Simulation summary

r²SCAN gives F at the asymmetric 60° grain boundary (-9 3 4)/(-5 -1 20) in C11b MoSi2 (lowest arrangement found, 3.32 solute atoms per nm²) (remark: the solute changed the boundary's structure; a lower structure may exist) a nearest-neighbor F-Si distance (shortest) of 1.63 Å, an avg. Bader charge (F solutes) of -0.90 e and a Voronoi volume averaged over the fluorine impurity atoms of 12.7 Å3.
r²SCAN predicts that F hopping between interstitial positions in orthorhombic nickel monosilicide [Pnma] (on the way F takes a site of Si and pushes that atom out, at the highest saddle for diffusion along [010], F next to 2 Si and 2 Ni) has a shortest F-Si interatomic distance of 1.77 Å, a shortest F-Ni interatomic distance of 2.23 Å, a distance from F to the nearest ideal Si lattice site of 1.32 Å and a fluorine hopping distance of 2.83 Å.
r²SCAN predicts that F hopping between interstitial positions in cubic cobalt monosilicide [P2₁3] (highest-energy TS for 3D migration, F coordination: 2 Si + 2 Co) has a shortest F-Si interatomic distance of 1.76 Å, a shortest F-Co interatomic distance of 1.99 Å, a distance from F to the nearest ideal Si lattice site of 1.37 Å and a fluorine hopping distance of 2.29 Å.
r²SCAN gives F trapped at a vacancy of Ni in Ni3Si [Pm-3m] (F next to 1 Si and 2 Ni) a shortest F-Si interatomic distance of 1.78 Å, a shortest F-Ni interatomic distance of 2.06 Å and an off-centre distance of fluorine from the closest ideal nickel site (vacated) of 0.96 Å.